First-principles data

1. InTi5 (P-62m): DFT-HSE06 (remark: without LO-TO splitting) maximum zone-center phonon frequency (no LO-TO splitting) 273 1/cm
2. Pd2Ta (Immm), -2.25% biaxial strain parallel to (100): DFT-HSE06 (remark: without LO-TO splitting) maximum zone-center phonon frequency (no LO-TO splitting) 226 1/cm
3. ordered In0.5Al0.5S (I4/mcm): PET-OMat-S (machine-learned potential) (remark: without LO-TO splitting) maximum zone-center phonon frequency (no LO-TO splitting) 496 1/cm
4. InGa3As2Bi2 (Amm2): DFT-r2SCAN (remark: without LO-TO splitting) maximum zone-center phonon frequency (no LO-TO splitting) 220 1/cm
5. Zn7P (Fm-3m): PET-MAD-S 1.6 (machine-learned potential) (remark: without LO-TO splitting) maximum zone-center phonon frequency (no LO-TO splitting) 195 1/cm
6. SnTi2S5Se (P3m1), fixed Hf2SnS5Se cell: rVV10 (remark: without LO-TO splitting) maximum zone-center phonon frequency (no LO-TO splitting) 328 1/cm
7. HfZr2S2Se2Te2 (Cm), -1.2% biaxial strain in the (001) plane: rVV10 (remark: without LO-TO splitting) maximum zone-center phonon frequency (no LO-TO splitting) 303 1/cm
8. AlCa3O4F (I4/mcm): DFT-PBEsol (remark: without LO-TO splitting) maximum zone-center phonon frequency (no LO-TO splitting) 777 1/cm
9. Ta5Au (Cmmm): DFT-r2SCAN (remark: without LO-TO splitting) maximum zone-center phonon frequency (no LO-TO splitting) 183 1/cm
10. TaRh2Ni (P4/mmm): PET-OMat-S (machine-learned potential) (remark: without LO-TO splitting) maximum zone-center phonon frequency (no LO-TO splitting) 224 1/cm
11. PtW (Amm2): MACE-MPA-0 (machine-learned potential) (remark: without LO-TO splitting) maximum zone-center phonon frequency (no LO-TO splitting) 130 1/cm
12. Hg3PbMg2Se3Te3 (Cm): DFT-PBEsol (remark: without LO-TO splitting) maximum zone-center phonon frequency (no LO-TO splitting) 276 1/cm
13. Rb3LaI6 (C2/m): SevenNet-0 (machine-learned potential) (remark: without LO-TO splitting) maximum zone-center phonon frequency (no LO-TO splitting) 116 1/cm
14. Zn5SSe3Te (Imm2): DFT-r2SCAN (remark: without LO-TO splitting) maximum zone-center phonon frequency (no LO-TO splitting) 292 1/cm
15. Zn4Ca4S5Se3 (P3m1): DFT-PBEsol (remark: without LO-TO splitting) maximum zone-center phonon frequency (no LO-TO splitting) 367 1/cm
16. AgPt4MgSb (P4/mmm): DFT-HSE06 (remark: without LO-TO splitting) maximum zone-center phonon frequency (no LO-TO splitting) 258 1/cm